Simulation summary

formula; space group; functional; calculated direct–fundamental bandgap difference (optimally tuned hybrid functional) [eV]
K₂CaZrSe₄ (potassium calcium zirconium selenide); C2/m; an optimally tuned hybrid (PBE-based, with a spin-orbit correction); 0.13